Computed values

| crystal | case | expt. | theory | surface energy σ [J m⁻²] |
|---|---|---|---|---|
| hexagonal close-packed Pd | (10-10) surface, thickness t = 9.4 Å | Pd (fcc, Fm-3m): mean surface energy 2.1 J/m² | SevenNet-l3i5 (machine-learned potential) | 1.03 |